gas-phase dissociative ionization e⁻ + Co(CO)(NO)(PMe3) → Co(CO)(PMe3) + NO⁺ + 2 e⁻ by ωB97M-V//ωB97X-D3(BJ) (remark: not checked against measurements; far from the other functionals; spin-contaminated) → 0 K thermochemical threshold energy 11.09 eV
gas-phase dissociative ionization e⁻ + PH(NMe2) → PH + NMe2⁺ (rearranged) + 2 e⁻ by PBE0-D3(BJ)//ωB97X-D3(BJ) (remark: not checked against measurements) → 0 K thermochemical threshold energy 8.77 eV
gas-phase dissociative ionization e⁻ + SnMe3Et → SnMe3 + C2H5⁺ + 2 e⁻ by CCSD(T)//ωB97X-D3(BJ) (remark: not checked against measurements) → 0 K thermochemical threshold energy 10.94 eV
the gas-phase dissociative ionization e⁻ + Mn(SiH3)(CO)5 → Mn(SiH3)(CO)4⁺ (rearranged) + CO + 2 e⁻ by ωB97M-V//ωB97X-D3(BJ) (remark: not checked against measurements; far from the other functionals) → 0 K thermochemical threshold energy 9.23 eV
gas-phase ion-pair formation e⁻ + CoCl2(NHMe2) → CoCl2⁻ + HNMe2⁺ + e⁻ by CCSD(T)//ωB97X-D3(BJ) (remark: not checked against measurements) → 0 K thermochemical threshold energy 7.27 eV
gas-phase ion-pair formation e⁻ + VH(vinyl)3 → VH(vinyl)2⁺ (rearranged) + C2H3⁻ + e⁻ by PBE0-D3(BJ)//ωB97X-D3(BJ) (remark: not checked against measurements) → 0 K thermochemical threshold energy 7.20 eV
gas-phase dissociative ionization e⁻ + Zr(OMe)4(NCMe) → Zr(OMe)4⁺ + MeCN + 2 e⁻, NCMe: acetonitrile by B2GP-PLYP-D3(BJ)//ωB97X-D3(BJ) (remark: not checked against measurements) → 0 K thermochemical threshold energy 9.33 eV
gas-phase dissociative ionization e⁻ + CrO2(OH)(OtBu) → CrO2(OH)⁺ + OtBu + 2 e⁻ by ωB97M-V//ωB97X-D3(BJ) (remark: not checked against measurements) → 0 K thermochemical threshold energy 13.35 eV
the gas-phase dissociative ionization e⁻ + YCl2(NHtBu) → YCl2 + NHtBu⁺ (rearranged) + 2 e⁻ by ωB97M-V//ωB97X-D3(BJ) (remark: not checked against measurements) → 0 K thermochemical threshold energy 9.06 eV
gas-phase dissociative electron attachment e⁻ + BMe2(dmae) → BMe(dmae) + CH3⁻, dmae: 2-dimethylaminoethoxo by r2SCAN-D4//ωB97X-D3(BJ) (remark: not checked against measurements) → 0 K thermochemical threshold energy 3.85 eV
gas-phase dissociative ionization e⁻ + WCl5(OSiMe3) → WCl4(OSiMe3) + Cl⁺ + 2 e⁻ by B2GP-PLYP-D3(BJ)//ωB97X-D3(BJ) (remark: not checked against measurements) → 0 K thermochemical threshold energy 15.30 eV
the gas-phase ion-pair formation e⁻ + Hf(CF3)(NMe2)3 → Hf(NMe2)3⁺ + CF3⁻ + e⁻ by PBE0-D3(BJ)//ωB97X-D3(BJ) (remark: not checked against measurements) → 0 K thermochemical threshold energy 7.30 eV